DFT results

## clean Si(001)-2×1, neutral Ga atom on Si's site, 2.36 nm² cell
r²SCAN+rVV10 results
remark: this method missed its lab check; includes a rearrangement of the surface; may include the trapping of the dopant's carrier
energy of the atom in the fourth layer under a dimer row relative to the ninth layer: -0.29 eV